According to r2SCAN+rVV10, Cs$_2$SrCaCl$_6$ [Fm-3m] has a total magnetic moment per atom of 0.0 Bohr magnetons per atom.

According to r2SCAN+rVV10, Na$_6$LiSe$_3$Cl [P6$_3$mc] has a ΔH$_f$ of -1.4 eV/atom.

According to DFT-r2SCAN, Y2NiGe3 [P6/mmm] has a volume per atom of 20 Å³ per atom.

According to DFT-r2SCAN, Ta$_2$Be$_3$Al [P6$_3$/mmc] has a total magnetic moment per atom of 0.0 Bohr magnetons per atom.